First-principles data

With vdW-DF-cx, we obtain for ordered BaGa2Te1.5Se2.5 (space group Pm, #6) a ΔH_mix relative to BaGa2Te4 (Cccm) and BaGa2Se4 (Cccm) of 11.02 meV per atom.